Computed values

Formula  Case  Method  Remark  Arrhenius activation energy of molecular desorption at 250 °C [eV]  log10 k_des (k_des in s⁻¹) for desorption of the intact molecule at 150 °C  log10 k_des (k_des in s⁻¹) for desorption of the intact molecule at 250 °C  log10 k_des (k_des in s⁻¹) for desorption of the intact molecule at 350 °C  log10 k_des (k_des in s⁻¹) for desorption of the intact molecule at 450 °C
methyl-terminated amorphous SiO₂ with residual OH (2.8 Si-CH₃ and 1.4 OH per nm²), a model of SiOCH  trihydrido(trimethylamine)aluminium adsorbed, supercell area of 1.45 nm²  transition-state theory on HSE06-D3(BJ)//r2SCAN+rVV10  not checked against measurements; one patch of a glass that a learned potential made; the slab may have a lower form  0.74  7.6  9.3  10.4  11.2